crystal & space group & theory & remark & result \\
\hline
monoclinic Ga2Al2N3As & Pm, #6 & SCAN & doubtful: it includes the strain energy of another functional's geometry & formation energy -0.71 eV/atom \\
monoclinic ScCu2AlO4 & C2/m, #12 & DFT-LDA & - & volume 11.0 Å³/atom \\